CsCl-type CaPd (Pm-3m), r2SCAN structure | r²SCAN + SOC + Boltzmann transport with a constant mean free path (remark: not checked against measurements) | orbital magnetoresistance with the field perpendicular to the current (three-axis average, field × mean free path = 100 T nm) 1.1 % | orbital magnetoresistance with the field perpendicular to the current (three-axis average, field × mean free path = 1000 T nm) 40 % | orbital LMR at B × MFP = 100 T nm (mean of three axes) 0.049 % | orbital LMR at B × MFP = 1000 T nm (mean of three axes) 0.60 %